Calculated properties

| Formula | Functional | Density ρ [g/cc] | Formation energy ΔEcp relative to the most competing phases [meV/atom] | expt. |
|---|---|---|---|---|
| zircon-type yttrium orthovanadate | r2SCAN+U | 4.24 | -196 | density 4.25 g/cm³ (zircon, calculated from X-ray cell) |